DFT results

PBEsol run on MgTaCo4Ga2 (P4/mmm), +1.5% uniaxial strain along [110] finished: density of states within about 0.2 eV of the Fermi level = 0.660 states/eV per atom, spin polarisation near the Fermi level = 33.01 %, largest spin moment on one atom = 0.266 μB, energy relative to the unstrained cell = 0.717 meV/atom, uniaxial stress, positive in tension = 1.139 GPa
LDA run on MnPtZn2 (I4/mmm), at a pressure of 3 GPa finished: density of states within about 0.2 eV of the Fermi level = 0.503 states/eV per atom, mean Fermi velocity = 4.033 10⁵ m/s, spin polarisation near the Fermi level = -54.30 %, largest spin moment on one atom = 3.349 μB
r2SCAN+SOC run on LaCuAuGe2 (I-4m2) finished: density of states within about 0.2 eV of the Fermi level = 0.260 states/eV per atom
SG4 run on RuCo2Si4 (R-3m) finished: density of states within about 0.2 eV of the Fermi level = 0.495 states/eV per atom
r2SCAN run on NiSi (Pmmn), +2.25% shear, axes [001] and [010] finished: density of states within about 0.2 eV of the Fermi level = 0.259 states/eV per atom, mean Fermi velocity = 6.137 10⁵ m/s, energy relative to the unstrained cell = 2.460 meV/atom, shear stress = 3.093 GPa
HSEsol run on YSb (Pm-3m), at the lattice parameters of LaSb finished: density of states within about 0.2 eV of the Fermi level = 0.458 states/eV per atom
rev-vdW-DF2 run on Nb2C (P-3m1) finished: density of states within about 0.2 eV of the Fermi level = 0.457 states/eV per atom
LDA run on Co3Al2 (P4/mmm) finished: density of states within about 0.2 eV of the Fermi level = 0.701 states/eV per atom, spin polarisation near the Fermi level = -34.65 %, largest spin moment on one atom = 1.744 μB